{"formula": "Hf2CuAl3", "sg": "P6_3/mmc", "xc": "r2SCAN", "ΔEf [eV/atom]": -0.50}
{"formula": "NbMo2N2", "sg": "P6_3/mmc", "case": "without spin polarization", "xc": "r2SCAN", "ΔEf [eV/atom]": -0.72}